Simulation summary

1. Zr2MnZn3 (R-3m): WC density of states within about 0.4 eV of the Fermi energy 0.767 states/eV per atom, largest local spin magnetic moment μ_spin 2.548 μB
2. MgAl2HfO6 (R3, No. 146): DFT-HSE06 (remark: without LO-TO splitting) highest phonon wavenumber at q = 0 (without LO–TO splitting) 723 1/cm
3. chalcopyrite LiAlTe2: DFT-r2SCAN mean atomic volume 30 A^3/atom
4. Y2Rh (Fm-3m, No. 225): SevenNet-0 (machine-learned potential) mean atomic volume 27 A^3/atom